First-principles data

formula & symmetry & system & theory & remark & result \\
\hline
subsurface interstitial Si under the Rh(111) surface & - & 1.8 Si atoms/nm², most stable site 2.15 to 4.3 Å deep & rev-vdW-DF2 & metastable, as a structure with a displaced host atom lies lower & Si vibrational frequency (lowest of three modes, frozen lattice) 453 1/cm; middle of the three vibrational frequencies of Si (host atoms fixed) 455 1/cm; highest of the three vibrational frequencies of Si (host atoms fixed) 507 1/cm \\
amorphous Al2O3 with 7.2 OH per nm² & - & reaction AlMe3 → AlMe2* + Me* (AlMe3 = trimethylaluminium) at a full inhibitor layer of (dimethylamino)trimethylsilane (bound by SiMe3(NMe2) + H* → SiC3H9* + C2H7N; 2.7 per nm²), less one molecule per cell,, 1.11 nm² cell & optB88-vdW//r²SCAN+rVV10 & not checked against measurements; from a constrained structure, not a true saddle; one patch of a glass that a learned potential made; the slab has a lower form & energy of the transition state with respect to the separated reactants 0.21 eV; activation barrier relative to the adsorbed state 2.05 eV; ΔE‡ shift of the TS level by the inhibitor (inhibited − uninhibited, best site on each) 1.39 eV \\
amorphous InGaZnO4 of low density (5.24 g/cm³) & - & O atom (bonded to 2 In, 1 Ga and 1 Zn; 2.78 Å from the defect) at an O vacancy holding one H (charge +1; as H on metal; the missing O was bonded to 1 In, 1 Ga and 1 Zn; nearest metals Zn at 1.8 Å, In at 2.0 Å, Ga at 2.8 Å, Zn at 3.0 Å and Zn at 3.3 Å) & LAK on r²SCAN geometries & such values missed their lab check; a learned potential made the glass; the structure isn't a minimum in HSE06 & ¹⁷O QCC (C_Q) 3.11 MHz \\
gaseous GeCl4⁻ & - & doublet, anion of: germanium tetrachloride & ωB97X-D3(BJ) & - & Hirshfeld atomic charge of Ge 0.23 e; Hirshfeld q_min(Cl) -0.35 e; highest Hirshfeld charge on any Cl atom -0.26 e; Hirshfeld atomic spin population of germanium 0.39; min. Hirshfeld spin on one Cl atom 0.07; max. Hirshfeld spin on any one Cl atom 0.23 \\
Al(NMe2)3 adsorbed on Si(100)-(2×1), with one H on each dimer atom & - & coverage 0.85 per nm², intact & r²SCAN+rVV10 & at best metastable, as a reacted form is lower in r2SCAN+rVV10 & adsorption-induced deformation energy of the surface 0.01 eV; energy cost of distorting the adsorbate from its free geometry to its adsorbed geometry 0.05 eV; E_int between the deformed adsorbate and surface -0.67 eV; nonlocal dispersion contribution to the adsorption energy -0.48 eV \\
CH3CH(CH2)CH3 on the γ-TiAl(110) surface terminated by Al & - & - & rev-vdW-DF2 & - & q_ads (Bader) -0.75 e; change in work function due to adsorption of one adsorbate per 1.37 nm² 0.06 eV; ω_max of the adsorbate (harmonic) 2999 1/cm \\
amorphous SiO2 with 4.1 OH per nm² & - & reaction O-H* + MoO2Cl2 → O-MoO2Cl* + HCl at a full inhibitor layer of CF3COOH (bound by CF3COOH + OH* → C2O2F3* + H2O; 3.4 per nm²), 1.45 nm² cell, gas at 10 Pa & transition-state theory on HSE06-D3(BJ)//r²SCAN+rVV10 & not checked against measurements; one patch of a glass that a learned potential made; the slab has a lower form; with estimated vibrations & Arrhenius activation energy at 400 °C, relative to the adsorbed state 1.44 eV; log10(k/s⁻¹) from the adsorbed state at 400 °C 0.8; log10 of the reverse rate constant in s⁻¹ at 400 °C 8.4; log10 of the reactive sticking coefficient at 400 °C -13.6 \\
Cu & Fm-3m, #225 & C-S pair (interstitial C and S on Cu's site), 108-site supercell & PBEsol on rescaled r²SCAN geometries & not checked against measurements & E_b of the most stable configuration found (E_b > 0 for attraction) 0.065 eV \\
3C-SiC & F-43m, #216 & H incorporated on the C sublattice (H_C), charge +3, no free-carrier scattering & r²SCAN + T-matrix and Boltzmann transport & this method missed its lab check on dopants that give free carriers; the defect's scattering is probably a little low; rough, as it's largely extrapolated to long waves; rough, as an atom is too loosely held to be harmonic & κ_ph (T = 300 K, n_def = 1 × 10²¹ cm⁻³) 60.6 W/(m·K) \\
RhSi & Pnma & free-standing 0.62 nm diameter [001] nanowire, 14 atoms per repeat, as Rh7Si7 & r2SCAN & - & fraction of bulk bonds broken in the ideal cut (bond cutoff 2.89 Å) 39 %; proportion of under-coordinated atoms in the unrelaxed, as-cut geometry 100 % \\
gaseous Ge(O)H & - & name: hydridooxogermanium & ωB97M-V//ωB97X-D3(BJ) & - & energy change of the anion on relaxation from the neutral geometry -0.17 eV \\
the reaction C6H6* + O* → cyclo[CCHCHCHCHCH]* + OH* on Mo(111) & - & - & harmonic transition-state theory on RPBE//rev-vdW-DF2 & - & log10 of the forward reaction rate per site in s⁻¹ at unit coverages and 200 °C 1.4; log10 of the forward reaction rate per site in s⁻¹ at unit coverages and 300 °C 3.3; log10 of the forward reaction rate per site in s⁻¹ at unit coverages and 400 °C 4.7; log10 of the reverse rate constant in s⁻¹ at 300 °C, per site at unit coverages 7.9 \\
As dangling bond (backed by one Al, one Ga and one In) with added H near the interface of Al2O3 on As-terminated In0.5Ga0.5As(001) & - & 0.8 Å into the In0.5Ga0.5As from interface 2, the lower As-terminated (001) face of In0.5Ga0.5As against Al2O3 & r2SCAN & one site in one model; shallow levels aren't counted; a lower structure may be missing & charge state stable throughout the band gap of In0.5Ga0.5As 0.00 e \\
gaseous RuO2Br2 & - & name: dibromodioxoruthenium & binary-encounter-Bethe (BEB) theory on Hartree-Fock orbitals with an ωB97M-V threshold & not checked against measurements; its ionization threshold is unsure; Hartree-Fock's electronic state may differ from DFT's & Maxwell-averaged electron ionisation rate coefficient ⟨σv⟩ at T_e = 2 eV 2.5e-16 m³/s; Maxwell-averaged electron ionisation rate coefficient ⟨σv⟩ at T_e = 3 eV 2.3e-15 m³/s; Maxwell-averaged electron ionisation rate coefficient ⟨σv⟩ at T_e = 5 eV 1.6e-14 m³/s; Maxwell-averaged electron ionisation rate coefficient ⟨σv⟩ at T_e = 10 eV 8.8e-14 m³/s \\
reaction cyclo[CCHCHCHCHCH]* → cyclo[CCCHCHCHCH]* + H* on Si-terminated TiSi(210) (axes b < c < a) & - & - & r²SCAN+rVV10//rev-vdW-DF2 & not checked against measurements & ΔE_r (each adsorbed species calculated separately) 0.41 eV \\
electron-attachment-induced fragmentation of vapor-phase SnCl(OH) into Sn(OH)⁻ and neutral Cl & - & - & PBE0-D3(BJ)//ωB97X-D3(BJ) & not checked against measurements & thermochemical threshold E_th(0 K) 3.24 eV \\
bare cobalt(0001) & - & reaction HfCp(OMe)3 → Hf(C5H5)(OMe)2* + OMe* (HfCp(OMe)3 = (cyclopentadienyl)trimethoxohafnium), 0.84 nm² cell & r²SCAN+rVV10 & this method missed its lab check on barriers; crowded by its periodic images & activation barrier relative to the adsorbed state 0.29 eV; energy of the transition state with respect to the separated reactants -1.79 eV \\
gaseous NbBr2 & - & name: niobium dibromide & PBE0-D3(BJ)//ωB97X-D3(BJ) & not checked against measurements; a ground state's spin is unsure & AEA 1.69 eV; anion VDE 1.92 eV \\
wurtzite ZnO & P63mc & vacancy of O next to interstitial H, net spin 0 μB at charge +3 and 1 μB at charge +2, in a metastable form at charge +2 & HSE06 & one charge is never the lowest (negative U); the pair isn't bound at some charges; from an extrapolated curve; such values missed their lab check & lattice relaxation energy in charge state +2, starting from the relaxed structure of charge state +3 0.90 eV; mean number of phonons emitted (Huang–Rhys factor) on relaxing in charge state +2 from the charge +3 geometry 50 \\
WCl5/TiN(100) adsorption system with a bare substrate & - & coverage 0.86 per nm², intact & r²SCAN+rVV10 & this method missed its lab check & E_slab+ads − E_slab − E_ads,free -5.82 eV \\
AlB2 & P6/mmm, #191 & - & PBEsol + Boltzmann transport & the same calculation in r2SCAN missed its lab check & electrical resistivity due to phonon scattering at 295 K, current along a 3.68 uOhm cm; phonon-limited electrical resistivity along c at 295 K 3.20 uOhm cm; ρ_ph,avg at 295 K (average over directions) 3.51 uOhm cm \\
clean (110)-oriented RuAl surface & - & O atom (bonded to C; one of 2 alike) of intact adsorbed W(CO)6, coverage 1.00 per nm² & r²SCAN ΔSCF on r²SCAN+rVV10 geometries & its lab check passed, but had no case like this; at best metastable, as a reacted form is lower; a charge-transfer final state, so the main line may lie higher & O 1s core-electron binding energy (CEBE) from E_F on a scale anchored to one measured line 532.42 eV \\
the aqueous cleavage of the Ge-H bond of GeH(SiH3)2-H (a cluster model of SiGe) by HF & - & 3 further explicit waters, etchant at 1 mol/L, direct path with no adduct & LC-ωPBE-D3(BJ)/SMD//B3LYP-D4 & this method missed its lab check; the change with temperature is unreliable; ωB97M-V's barriers for Ge and SiGe are far above those from measured etch rates & log10 of the reaction rate per bond in 1/s from the Eyring equation at 80 °C with 1 M etchant -10.8 \\
Ni2B & I4/mcm & averaged over orientations, single crystal with fully diffuse surfaces & r²SCAN + a Boltzmann size-effect model & not checked against measurements; its bulk resistivity comes from a calculation that missed its lab check & resistivity at 295 K for a film thickness of 5 nm 16.8 uOhm cm; resistivity at 295 K for a film thickness of 10 nm 12.6 uOhm cm; resistivity at 295 K for a film thickness of 20 nm 10.4 uOhm cm; resistivity at 295 K for a film thickness of 50 nm 9.09 uOhm cm \\